1. zinc indium gallium oxide (ZnInGaO4) (space group R3m, rhombohedral), vacancy on the O sublattice, 1 × 10²⁰ cm⁻³ defects of charge +2 on oxygen sites surrounded by 1 Ga and 3 In, ordered structural model, phonon scattering by carriers ignored: r2SCAN + T-matrix and Boltzmann transport (remark: this method missed its lab check on dopants that give free carriers; the defect's scattering is probably a little low; the real, disordered material conducts heat much less well; a lower structure may have been missed; this charge state may not be the stable one) κph(300 K) along c 14.9 W/(m·K)
2. 3C-SiC (space group F-43m, cubic), substitutional chromium impurity at the carbon site, charge state +2, 2 unpaired electrons, off-site Cr resembling a vacancy-interstitial pair, free-carrier scattering neglected: PBEsol (partly with r2SCAN force constants) + T-matrix and Boltzmann transport (remark: the same calculation in r2SCAN missed its lab check on dopants that give free carriers; the defect's scattering is probably a little low; leaves out scattering by the defect's spin or reorientation; may not be converged in the phonon mesh; from a small supercell, whose images affect the defect strongly; the force constants are rough; sensitive to a small gap between the defect's levels) lattice thermal conductivity at 300 K for a defect concentration of 1 × 10¹⁷ cm⁻³ 479 W/(m·K), lattice thermal conductivity κL (300 K, 1e18 defects/cm³) 446 W/(m·K), lattice thermal conductivity at 300 K for a defect concentration of 1 × 10¹⁹ cm⁻³ 306 W/(m·K), kph (300 K, defect conc. 1e20 cm⁻³) 125 W/(m·K)